Computed values

When the (010) surface of YMg5Rh (Cmcm) (ending in half a plane of Mg over 2 Mg and Y) is calculated with r2SCAN, the work function φ is 3.4 eV.
We ran r2SCAN on the (110) surface of TaVB3 (Cmcm) (ending in Ta over V) and found that its work function φ is 4.4 eV.
We ran r2SCAN on thiospinel CuZr2S4(1 0 0) (top layer Cu, then Zr2S4) and found that its work function φ is 4.1 eV.
When η-carbide W6Fe6C(1 0 0) (top layer 2 Fe, then 2 Fe and W) is calculated with r2SCAN, the work function φ is 4.2 eV.